{"formula": "zinc at the [11̄0] tilt Σ11 (113) symmetric coincidence-site-lattice grain boundary in FCC Ir", "case": "1 solute atom per 0.86 nm²", "xc": "DFT-r2SCAN", "remark": "not checked against measurements", "free surface segregation energy E_seg (bulk Ir substitutional reference, as-cleaved solute site, exothermic negative) [eV]": -0.95}